When FePdAu [I4mm] is calculated with r2SCAN, the reflectance (450 nm) is 55 %, the reflectance (550 nm) is 59 %, the reflectance (633 nm) is 60 % and the reflectance (650 nm) is 61 %.
We ran r2SCAN on HfOsP [P-62m] and found that its mean Bader basin volume (Hf) is 12.3 Å³, its mean Bader basin volume (Os) is 17.6 Å³ and its mean Bader basin volume (P) is 15.2 Å³.
We ran r²SCAN+rVV10 on C$_{14}$H$_7$Cl$_2$FN$_2$O$_3$ [P-1] and found that its hole mass (at 13° from b) is 4.4 m_e and its hole mass (at 14° from the normal to the ab plane) is 8.6 m_e.
We ran r2SCAN on Y3Pt [Cmcm] and found that its nearest neighbours (Y–Pt) is 2.89 Å.
We ran r2SCAN on BaPbO$_2$ [P2$_1$/c] and found that its volume is 20.2 Å³/atom.
We ran r2SCAN on Sc$_6$Pd$_5$Pt [Immm] and found that its resistivity times mean free path along worst axis is 11.1 ×10⁻¹⁶ Ω m².
When Au$_3$F$_8$ [P2$_1$/c] is calculated with HSE06, the theoretical least direct gap is 2.99 eV and the theoretical band gap with spin-orbit coupling is 2.60 eV.
When Ni5AgGa4 [P4/mmm] is calculated with r2SCAN, the resistivity times mean free path along worst axis is 10.2 ×10⁻¹⁶ Ω m².
We ran r2SCAN on SrYPt2P2 [P-3m1] (remark: metallic, and in good metals electrons carry most of the heat) and found that its bulk over shear modulus is 2.28, its longitudinal sound speed is 4.55 km/s, its transverse sound speed is 2.39 km/s, its mean sound speed is 2.68 km/s, its Debye temperature is 291 K and its minimum lattice thermal conductivity is 0.69 W/(m K).
We ran r2SCAN on Ba$_3$Gd$_2$O$_7$ [I4/mmm] and found that its reflectance (450 nm) is 4 %, its reflectance (550 nm) is 21 %, its reflectance (633 nm) is 33 % and its reflectance (650 nm) is 34 %.
We ran r2SCAN on Rb$_3$CuF$_5$ [P4/mbm] and found that its energy above hull is 39 meV/atom, its cohesive energy is 3.75 eV/atom and its density is 4.02 g/cm³.
When TiTa$_2$Pt [P4$_2$/mmc] is calculated with r2SCAN, the elastic constant (C11) is 447 GPa, the elastic constant (C12) is 111 GPa, the elastic constant (C13) is 111 GPa, the elastic constant (C33) is 425 GPa, the elastic constant (C44) is 92.5 GPa and the elastic constant (C66) is 95.4 GPa.
When Hf$_2$ZnGe [P2$_1$/m] is calculated with r2SCAN, the states at the Fermi level is 0.48 per eV per atom.
We ran r2SCAN on ordered Hf$_{1.5}$Ti$_{0.5}$SnC [P3m1] and found that its resistivity times mean free path along worst axis is 30.7 ×10⁻¹⁶ Ω m².
We ran r2SCAN on Hf$_2$VFe$_5$B$_2$ [P4/mbm] and found that its resistivity times mean free path along worst axis is 30.1 ×10⁻¹⁶ Ω m² and its spin polarisation of current is -5 %.
We ran r2SCAN on Sc$_2$CuZn [Fm-3m] and found that its volume is 17.7 Å³/atom.